Simulation summary

DFT-r2SCAN run on triclinic AgCu3Ge2S6 (P1, no. 1) finished: formation energy from the elements = -0.38 eV/atom
DFT-HSE06 run on tetragonal Ag2AsBaBi (P4/nmm, no. 129) finished: DOS near EF (about ±0.4 eV) = 0.211 states/eV per atom
r2SCANh run on orthorhombic Br3F3Ti2 (Amm2, no. 38) finished: computed band gap = 1.39 eV
DFT-PBEsol run on Sr6GeN2 (C2/m), (010) surface, 7.9 Å film finished: DOS near EF (about ±0.2 eV) = 0.601 states/eV per atom